First-principles data

We ran binary-encounter-Bethe (BEB) theory on Hartree-Fock orbitals with an ωB97M-V threshold on gaseous TiCp(NH2)2 (name: diamido(cyclopentadienyl)titanium) (remark: not checked against measurements) and found that its Maxwellian electron-impact ionization rate coefficient at T_e = 2 eV is 9.2e-16 m³/s, its Maxwellian electron-impact ionization rate coefficient at T_e = 3 eV is 5.7e-15 m³/s, its Maxwellian electron-impact ionization rate coefficient at T_e = 5 eV is 3.1e-14 m³/s and its Maxwellian electron-impact ionization rate coefficient at T_e = 10 eV is 1.4e-13 m³/s.
When gaseous GaMe2(dmp) (name: (3-dimethylaminopropyl)dimethylgallium) is calculated with binary-encounter-Bethe (BEB) theory on G0W0 levels//ωB97X-D3(BJ) (remark: not checked against measurements), the Maxwellian electron-impact ionization rate coefficient at T_e = 2 eV is 7.8e-16 m³/s, the Maxwellian electron-impact ionization rate coefficient at T_e = 3 eV is 5.9e-15 m³/s, the Maxwellian electron-impact ionization rate coefficient at T_e = 5 eV is 3.7e-14 m³/s and the Maxwellian electron-impact ionization rate coefficient at T_e = 10 eV is 1.9e-13 m³/s.